barium nickel oxide (Ba3NiO4) (No. 167) (-2.4% uniaxial strain parallel to [11-20]) was studied in rigid-ion Morse (force field), where its volume equals 18.7 Å³ per atom. Within DFT (LDA), LiBa2NS (No. 123) is found to have a volume of 22.8 Å³ per atom.